formula, space group, system, theory, result
copper zinc selenide (CuZnSe₂), "R3m, rhombohedral", "V_Se⁰ defect (next to 3 Cu and 1 Zn), 28-atom cell", GGA-PBEsol, DOS within ~0.4 eV of EF 0.422 states/eV per atom
Ta2NbC3, C2/m, -, PW91, DOS within ~0.4 eV of EF 0.316 states/eV per atom
B32 CdLi, -, "Hg_Cd defect, 12.5% Hg", PW91, DOS within ~0.4 eV of EF 0.313 states/eV per atom
strontium titanium niobium oxide (Sr₂TiNbO₆), "I4/m, tetragonal", "Y_Sr defect, 25% Y", GGA-PBE, DOS within ~0.4 eV of EF 0.311 states/eV per atom
GaB₂As₃, "P3m1, trigonal", "Si_Ga defect (site 2 of 2), 16.7% Si", GGA-PBEsol, DOS within ~0.4 eV of EF 0.219 states/eV per atom
hafnium titanium niobium nitride (Hf₂TiNb₃N₆), "P3m1, trigonal", -, LDA, DOS within ~0.4 eV of EF 0.328 states/eV per atom
iron cobalt nickel boride (Fe₆CoNiB₈), "Pm, monoclinic", -, GGA-PBEsol, DOS within ~0.4 eV of EF 0.707 states/eV per atom; spin polarisation near the Fermi level -55.63 %; largest local magnetic moment (spin contribution) 1.220 μ_B; enthalpy of mixing ΔH_mix from the Pmn21 end members Fe₃NiB₄ and Fe₃CoB₄ 0.632 meV atom⁻¹
fcc Ir, Fm-3m, -, GGA-PBE, DOS within ~0.4 eV of EF 0.849 states/eV per atom